r2SCAN+rVV10 run on hafnium indium antimonide Hf₁₀In₃Sb₃ (P6̄2m, No. 189) finished: bulk modulus = 124 GPa
PBEsol run on gallium zirconium nitride GaZr₄N₃ (P6₃/mmc, No. 194), (101̄2) facet finished: work function φ = 3.09 eV
r2SCAN run on β-SrSi₂ finished: D_calc = 3.50 g/cc, signed distance to the hull of all other phases (positive above) = 11 meV/atom, E_coh = 4.12 eV per atom, total DOS at the Fermi energy = 0.28 per eV per atom [measured: density = 3.51 g/cm³ (α-ThSi2 type, high-pressure high-temperature synthesised form, X-ray diffraction)]
r2SCAN run on nickel platinum antimonide Ni₉Pt₂Sb (P4/mmm, No. 123), neutral V_Pt, Pt-rich finished: defect formation energy = 1.91 eV
r2SCAN run on Lu2Ge2O7 (C2/m), interstitial Cl finished: binding energy of a single interstitial Cl atom = -2.15 eV, lattice volume expansion due to a single chlorine interstitial = 5.9 Å^3, total magnetic moment of the cell with one extra Cl atom relative to the pristine cell = 1 Bohr magnetons
HSE06 run on actinium cobalt oxide Ac₃CoO₆ (Cmc2₁, No. 36) finished: calculated Eg = 3.26 eV
r2SCAN run on Mn-Fe-Sn compound MnFeSn₄ (I422, No. 97) finished: largest atomic magnetic moment = 3.41 Bohr magnetons, Js = 0.00 T, Fermi-level spin polarization magnitude = 0.00 %, energetic preference for ferromagnetism over the lowest-lying alternative ordering = -54 meV per magnetic atom
r2SCANh run on TlMg₁₆Ga₇P₈N₃₂ (Cm, No. 8) finished: atomic volume = 11.1 Å³/atom
r2SCAN+rVV10 run on AgCuHgSiSe4 (I-4) finished: bulk modulus = 64 GPa
r2SCAN run on Cu2As2O7 (C2/m), (110) surface (remark: on (110), next to Cu and O) finished: H₂ dissociation barrier relative to the adsorbed molecule at the r2SCAN level = 0.68 eV, ΔE‡_diss from H₂(g) (r²SCAN) = 0.531 eV, final-state energy for H₂ dissociation onto adjacent sites (r2SCAN) = 0.24 eV, ETS for H₂ dissociation in r2SCAN = 0.53 eV
r2SCAN run on SrCaPb (Pnma) finished: total magnetic moment per atom = 0.00 μB per atom
HSE06 run on wollastonite (CaSiO₃) (P1̄, No. 2) finished: total magnetic moment per atom = 0.00 μB per atom